DFT results

Within SOGGA, the (110) surface plane of monoclinic NiY2F8 in C2/m, No. 12 (t_film = 16.5 Å) is found to have a net moment of 0.2 μB/atom. Within HSE06, rhombohedral NiCo in R-3m, No. 166 (remark: doubtful: the run may have ended in a false, metastable or unconverged electronic or spin state) is found to have a net moment of 1.4 μB/atom. Measurements on Co0.5Ni0.5 (alloy, Fm-3m) find a saturation moment per atom of 1.14 μB. The (100) surface plane of tetragonal PdMnYSi2 in I-4m2, No. 119 (t_film = 8.0 Å) was studied in optPBE-vdW, where its net moment equals 0.7 μB/atom. A sheet of HMnCl3 in P-1 (2 layers) was studied in r²SCAN+rVV10 (remark: not the ground state), where its net moment equals 1.0 μB/atom. Within HISS, the (010) surface plane of orthorhombic IrTiHf2O8 in Cmm2, No. 35 (t_film = 10.1 Å) is found to have a net moment of 0.1 μB/atom. The (101) surface plane of tetragonal Ga3Ti5 in I4/mcm, No. 140 (t_film = 8.9 Å) was studied in PBEsol, where its net moment equals 0.2 μB/atom. The (10-10) surface of CoO in P63mc (4.7 Å film) was studied in HISS (remark: not the ground state), where its net moment equals 1.5 μB/atom. Na3Li3ZnNi2O6 in P31m was studied in r2SCAN, where its net moment equals 0.3 μB/atom. Within r²SCAN+rVV10, the (0001) surface of NiGeO3 in R-3 (13.6 Å film) is found to have a net moment of 0.4 μB/atom. Within PBEsol+SOC, CoAg2Cu2 in Fmmm is found to have a net moment of 0.3 μB/atom. Within r2SCAN, the (001) surface of CoPt2 in I41/amd (22.9 Å film) is found to have a net moment of 0.9 μB/atom. A sheet of NiRe2O8 in P-3m1 (2 layers) was studied in rMS-RPBEl, where its net moment equals 0.2 μB/atom.